Computed values

* Ti2AlC MAX phase in P63/mmc: OFR2 net magnetization 0.00 μB per atom
* pyrite-type NiSe2: r2SCANh (remark: in its own antiferromagnetic order) net magnetization 0.00 μB per atom
* Th3Si2 in P4/mbm: vdW-DF-cx net magnetization 0.00 μB per atom
* tetragonal Mn2B in I4/mcm: r2SCANh (remark: in its own antiferromagnetic order) net magnetization 0.00 μB per atom
* Heusler Ru2MnGa in Fm-3m: r2SCANh (remark: in its own antiferromagnetic order) net magnetization 0.00 μB per atom
* skutterudite CeRu4P12: r2SCANh (remark: in its own antiferromagnetic order) net magnetization 0.00 μB per atom
* MnNb2O6 in Pbcn: r2SCAN+D3 (remark: D3 may have made this false; in its own antiferromagnetic order) net magnetization 0.00 μB per atom
* FeOCl in Pmmn: r2SCAN+rVV10 (remark: in its own antiferromagnetic order) net magnetization 0.00 μB per atom